orthorhombic NbPd$_{2}$ in Immm was studied in SevenNet-l3i5 (machine-learned potential), where its cell volume per atom equals 16.1 Å3/atom.
rhombohedral Sc$_{4}$AuCuAgCd in R-3m (2/2 superlattice) was studied in HSE12s, where its cell volume per atom equals 20.0 Å3/atom.
Cu4NiAg in Amm2 was studied in EAM (force field), where its cell volume per atom equals 12.8 Å3/atom.
tetragonal SrLi$_{2}$O$_{2}$ in I4$_{1}$/amd was studied in PBEsol, where its cell volume per atom equals 13.4 Å3/atom.